{"compound": "MgCu2", "space_group": "Fd-3m", "method": "revTPSS", "elastic constant C33 [GPa]": 153, "elastic constant C44 [GPa]": 53.4, "elastic constant C66 [GPa]": 53.4, "observed": "C44 42.3 GPa"}
{"compound": "alpha-GeTe", "space_group": "R3m", "method": "r²SCAN0", "elastic constant C33 [GPa]": 27.3, "elastic constant C44 [GPa]": 29.3, "elastic constant C66 [GPa]": 35.9}
{"compound": "SnNiZr half-Heusler", "method": "MS2", "elastic constant C33 [GPa]": 262, "elastic constant C44 [GPa]": 73.7, "elastic constant C66 [GPa]": 73.7}
{"compound": "LiH", "space_group": "Fm-3m", "method": "LAK", "elastic constant C33 [GPa]": 77.0, "elastic constant C44 [GPa]": 52.8, "elastic constant C66 [GPa]": 52.8, "observed": "C44 46.37 GPa (single crystal, 298 K, 7Li isotope, adiabatic)"}